Calculated properties

| Compound | Space group | Theory | Result |
|---|---|---|---|
| AgZn2AlSe4 | I-42m | DFT (r2SCAN) | density 5.10 g/cm³; energy above competing phases 10 meV/atom; cohesive energy 3.22 eV/atom |
| RbCrTiO4 | P21/m | DFT (r2SCAN) | density 4.12 g/cm³; energy above competing phases 2 meV/atom; cohesive energy 5.63 eV/atom |
| KGeSi2As3 | C2/m, no. 12 | r²SCAN+rVV10 | density 3.61 g/cm³; cohesive energy 3.67 eV/atom |
| ZrTiNb2N5 | Cm, no. 8 | DFT (r2SCAN) | density 6.38 g/cm³; energy above competing phases 82 meV/atom; cohesive energy 6.71 eV/atom; states at Fermi level 0.31 per eV per atom |
| Pb2AcIClF5 | C2 | r²SCAN+rVV10 | density 7.74 g/cm³; energy above competing phases 45 meV/atom; cohesive energy 4.66 eV/atom |
| K3TaTe4 | I-43m | r²SCAN+rVV10 | density 4.44 g/cm³; energy above competing phases 19 meV/atom; cohesive energy 3.56 eV/atom |
| Cu4Zn | I4/mmm | optB86b-vdW | density 8.79 g/cm³; energy above competing phases 25 meV/atom; states at Fermi level 0.29 per eV per atom |
| HgCdAs4O12 | C2/m, no. 12 | r²SCAN+rVV10 | density 6.64 g/cm³; energy above competing phases 2 meV/atom; cohesive energy 4.00 eV/atom |